Calculated properties

Crystal, Case, Functional, Remark, H-Li separation at the saddle point (bond formed in the reaction) [Å], Si-F separation at the saddle point (bond formed in the reaction) [Å], "r(Si-H) at the TS, bond broken [Å]", "r(F-Li) at the TS, bond broken [Å]", Lower bound on the imaginary frequency of the transition state [1/cm]
(100) facet of LiF, "ligand transfer F* + SiHCl(CH3)2 → H* + SiFCl(CH3)2, which hands H to a top Li atom (originally bonded to 5 F), periodic surface cell, 1.18 nm² in area", r2SCAN+rVV10, the saddle may be that of another motion, 1.73, 1.66, 3.32, 2.65, 65